Calculated properties

YCrGe3 (space group P63/mmc) by PBEsol -> average DOS within approximately ±0.2 eV of the Fermi level 0.355 states/eV per atom, spin polarization P close to the Fermi level -49.33 %, maximum atom-resolved spin moment 1.445 μ_B
HfN4Nb3 (space group Imm2, #44), +1% biaxial strain in the (100) plane by r2SCAN -> average volume per atom 11.0 Å³/atom
chalcopyrite As2MgSn by PBEsol -> D_calc 4.410 g/cm^3, nearest-neighbor distance averaged over all atoms 2.616 Å, unit cell dimension a 6.087 Å, cell parameter along the c axis 11.90 Å, mean bond length between the Mg site and its 4 nearest neighbours 2.616 Å
GeHfO8Si2 (space group P3m1, #156) by PBE -> electron band mass 0.64 m_e
MoNbO6V2 (space group R3, #146) by RPBE (remark: doubtful) -> net magnetization 0.30 μB per atom
Al2N4ZnZr (space group Pm, #6), at 9 GPa by PBEsol (remark: doubtful) -> direction-averaged hole mass m_h (harmonic mean) 1.950 m_e
cubic strontium tin oxide (space group Pm-3m, #221) by GW (G0W0 from PBE) -> calculated energy gap 2.34 eV; vs lab value: SrSnO3 (Pnma): band gap = 3.93 eV
CuAlO2 (space group P4mm) by PBE (remark: doubtful) -> nearest-neighbor distance averaged over all atoms 1.934 Å, cell parameter along the c axis 3.352 Å
AlCr4CuS8 (space group F-43m, #216), +2% uniaxial strain along [111], other dimensions held by SevenNet-0 (machine-learned potential) -> elastic strain energy 2.992 meV atom⁻¹, σ (uniaxial, tension positive) 2.705 GPa
AlO3Sc (space group P3m1, #156) by MACE-MPA-0 (machine-learned potential) -> isotropic shear modulus μ (Hill approximation) 51.69 GPa, VRH-averaged elastic modulus E 129.5 GPa, C11 293.0 GPa, C12 98.28 GPa, C13 20.09 GPa, C33 87.15 GPa; vs lab value: AlO3Sc (perovskite, Pnma): shear modulus = 140 GPa (isotropic aggregate)
Ba2STe (space group R-3m) by WC -> calculated smallest valence-to-conduction band gap at the same k-point 1.860 eV
NbSi3CGe3 (space group R3m) by r2SCAN -> D_calc 4.605 g/cm^3, nearest-neighbor distance averaged over all atoms 2.117 Å, unit cell dimension a 7.112 Å, cell parameter along the c axis 10.05 Å, mean bond length between the Nb site and its 4 nearest neighbours 2.429 Å